formula; case; method; remark; E_seg relative to a substitutional site in bulk Mo (negative if bound) [eV]
Ni-decorated bcc Mo Σ3(110) twist GB; substituted for the most compressed Mo atom, one solute atom per 0.84 nm² of grain boundary; DFT (r2SCAN); this method missed its lab check; 0.03